Simulation summary

Compound	Symmetry	Case	Theory	Remark	Result
hexagonal molybdenum mononitride	P6$_3$/mmc, no. 194	-	phonons alone in PBEsol, at 300 K	-	mean free path of electrons at 300 K 5.3 nm
trigonal La$_6$Al$_{16}$Sn$_{16}$Sb$_{21}$	P-3m1, no. 164	-	r2SCAN	-	density 5.04 g/cm³; energy above competing phases 36 meV/atom; cohesive energy 3.58 eV/atom; states at Fermi level 0.09 per eV per atom
monoclinic AlSb$_3$O$_6$	P2$_1$, no. 4	-	r2SCAN+rVV10	-	magnetic moment 0.00 μB per atom
monoclinic Na$_2$InAlSn$_4$	P2$_1$, no. 4	temperature: 300	r2SCAN+rVV10	-	lattice thermal conductivity in its best direction at 300 K by the Boltzmann equation in r2SCAN 1.18 W/(m K); mean lattice thermal conductivity with one isotope of each element at 300 K by the Boltzmann equation in r2SCAN 1.06 W/(m K); share of the heat-carrying phonons' scattering that is by four-phonon collisions at 300 K by the Boltzmann equation in r2SCAN 9.3 %; free path beyond which half of the heat is carried at 300 K by the Boltzmann equation in r2SCAN 43.2 nm; lattice thermal conductivity along a at 300 K by the Boltzmann equation in r2SCAN 1.06 W/(m K); lattice thermal conductivity along b at 300 K by the Boltzmann equation in r2SCAN 0.95 W/(m K)
rhombohedral MgPtO$_3$	R3c, no. 161	temperature: 500, grain: 100	Boltzmann equation in r2SCAN	-	mean lattice thermal conductivity at 500 K by the Boltzmann equation in r2SCAN 20.13 W/(m K); lattice thermal conductivity in its worst direction at 500 K by the Boltzmann equation in r2SCAN 18.65 W/(m K); ratio of the best direction's lattice thermal conductivity to the worst's at 500 K by the Boltzmann equation in r2SCAN 1.24; mean width of the phonons, as a share of their frequency, at 500 K by the Boltzmann equation in r2SCAN 1.09 %; share of the lattice thermal conductivity that is tunnelling between modes at 500 K by the Boltzmann equation in r2SCAN 1.55 %; mean lattice thermal conductivity in grains of 100 nm at 500 K by the Boltzmann equation in r2SCAN 11.34 W/(m K)
orthorhombic sodium ditungstate	Cmc2$_1$, no. 36	-	r2SCAN	-	density 6.32 g/cm³; energy above competing phases 9 meV/atom; cohesive energy 5.78 eV/atom
hexagonal HfZn$_2$	P6$_3$/mmc, no. 194	-	PBEsol	-	density 10.86 g/cm³; states at Fermi level 0.95 per eV per atom
hexagonal Sr$_3$PbO(11-21) surface	P6$_3$/mmc, no. 194	-	r2SCAN	may be polar	surface energy 0.79 J/m²